| formula | symmetry | system | method | remark | ħω_p of the lowest plasmon (most conductive polarisation or polarisation average) [eV] |
|---|---|---|---|---|---|
| Zr-Cu compound ZrCu$_{5}$ | F$\bar{4}$3m, No. 216 | wavelength: 633, thickness: 10 | PBEsol, for the best-conducting or the mean polarisation | above a zero of ε1 at 0.41 eV that is too damped to count | 14.04 |
| Ta-W compound Ta$_{7}$W | R$\bar{3}$m, No. 166 | - | r²SCAN+rVV10, for the best-conducting or the mean polarisation | above a zero of ε1 at 2.06 eV that is too damped to count | 22.71 |
| nickel bismuth sulfide Ni$_{2}$BiS | P4/nmm, No. 129 | - | r²SCAN, for the best-conducting or the mean polarisation | above a zero of ε1 at 6.09 eV that is too damped to count | 9.86 |
| La$_{2}$ON | R$\bar{3}$m, No. 166 | - | r²SCAN, for the best-conducting or the mean polarisation | - | 2.12 |